When Lu$_{3}$YO$_{6}$ in P2$_{1}$/m, no. 11 is calculated with r2SCAN+rVV10, the formation energy from the elements is -3.84 eV per atom.
We ran r2SCAN+rVV10 on TiTaTc in I4mm, no. 107 and found that its formation energy from the elements is -0.41 eV per atom.
When Y$_{4}$Ag$_{4}$O$_{9}$ in Cm, no. 8 is calculated with r2SCAN, the formation energy from the elements is -2.30 eV per atom.
We ran r2SCAN+U on RbCuCoF$_{7}$ in Pc, no. 7 and found that its formation energy from the elements is -2.18 eV per atom.
We ran HSE06 on NaSbF$_{6}$ in P312, no. 149 and found that its formation energy from the elements is -2.61 eV per atom. In the lab, NaSbF6 (Fm-3m) shows a formation enthalpy of -2060 kJ/mol (298 K).
When Ba$_{3}$Ni$_{2}$TaO$_{9}$ in Cm, no. 8 is calculated with r2SCAN+U, the formation energy from the elements is -2.47 eV per atom.
When Pb$_{2}$ReO$_{4}$F$_{3}$ in Cc, no. 9 is calculated with r2SCAN+rVV10, the formation energy from the elements is -2.10 eV per atom.
We ran r2SCAN on Na$_{2}$MgMnSe$_{4}$ in C2/m, no. 12 and found that its formation energy from the elements is -1.09 eV per atom.
When SrNi$_{2}$O$_{4}$Br in P2$_{1}$/m, no. 11 is calculated with r2SCAN, the formation energy from the elements is -1.59 eV per atom.
When Sr$_{2}$Mn$_{2}$BiAs$_{3}$ in Imm2, no. 44 is calculated with HSE06, the formation energy from the elements is -0.86 eV per atom.
We ran r2SCAN on Ag$_{2}$CdO$_{2}$ in P4$_{1}$2$_{1}$2, no. 92 and found that its formation energy from the elements is -0.57 eV per atom.
When LaCu2As2 in I4/mmm is calculated with r2SCAN, the formation energy from the elements is -0.75 eV per atom.
When CrTaO4 in I41md is calculated with PBE, the formation energy from the elements is -2.47 eV per atom.
We ran r2SCAN+U on MgCoO$_{2}$ in Fd$\bar{3}$m, no. 227 and found that its formation energy from the elements is -2.13 eV per atom.
We ran r2SCAN+rVV10 on Ca$_{3}$Th$_{3}$Sb$_{2}$Se$_{6}$ in R3, no. 146 and found that its formation energy from the elements is -1.81 eV per atom.
When RbLa$_{2}$CuS$_{6}$ in C2/m, no. 12 is calculated with r2SCAN+rVV10, the formation energy from the elements is -1.60 eV per atom.